At the MS2 level, a two-dimensional (2D) nanosheet of Bi<sub>2</sub>BrICl<sub>4</sub> (remark: doubtful) shows an electron affinity (EA) of 4.1 eV.